Q: What does DFT-HSE06 give for LiFe5O8 (R-3m)?
A: The total magnetic moment per atom is 0.36 μ_B/atom.
Experimentally, Li0.5Fe2.5O4 (alloy, P4332) has a saturation moment per atom of 0.371 μB.